Computed values

We ran DFT-r2SCAN on hexagonal Al₃Ni₂Nd (P6/mmm) and found that its cell volume per atom is 16 Å³ per atom. When rhombohedral Pd₃NiAs₈ (R-3) is calculated with DFT-r2SCAN, the Ni 3d PDOS at EF (states/eV/Ni atom) is 0.20, the Pd 4d PDOS at EF (states/eV/Pd atom) is 0.068, the As 4s PDOS at EF (states/eV/As atom) is 0.018 and the As 4p PDOS at EF (states/eV/As atom) is 0.18. We ran r2SCAN+rVV10 on C15H15MnN5O4 (P-1) and found that its average Bader volume of Mn is 11.0 Å^3, its average Bader volume of C is 9.5 Å^3, its average Bader volume of O is 17.1 Å^3, its average Bader volume of N is 12.8 Å^3 and its average Bader volume of H is 5.7 Å^3. When monoclinic Pd₄Ca₃Sr₂ (P2₁/c) is calculated with DFT-r2SCAN, the average Bader volume of Sr is 21.2 Å^3, the average Bader volume of Ca is 15.0 Å^3 and the average Bader volume of Pd is 36.4 Å^3. We ran DFT-r2SCAN on rhombohedral PdNi₂Ca (R-3m) and found that its magnetization is 0.19 T and its P(EF) is -54 %. We ran DFT-r2SCAN on Mn4As6S3 (R3m) and found that its net spin moment is 0.0 μB per atom. When monoclinic Sn₂Pd₂Ba (P2₁/m) is calculated with DFT-r2SCAN, the ωp is 4.07 eV, the Fermi-surface rms average of vF is 5.53 ×10⁵ m/s, the bulk resistivity × electron mean free path is 18.1 ×10⁻¹⁶ Ω m², the lowest Drude plasma frequency is 3.02 eV, the Drude plasma energy (maximum over directions) is 4.73 eV and the resistivity × MFP along the best axis is 13.4 ×10⁻¹⁶ Ω m². When orthorhombic ZnAu₂ (Cmcm) is calculated with DFT-r2SCAN, the ρλ product along the least favorable axis is 13.5 ×10⁻¹⁶ Ω m².